Calculated properties

With r²SCAN, we obtain for the Σ33 (554)[1-10] symmetric tilt grain boundary in bcc W a minimum W-W distance of 2.42 Å.